{"formula": "1T-HfS2", "sg": "P-3m1, no. 164", "case": "O-on-S substitution", "xc": "DD-RSH-CAM", "shortest O–Hf bond length, q = 0 [Å]": 2.09, "distance of the O atom from the lattice site, charge 0 [Å]": 0.75}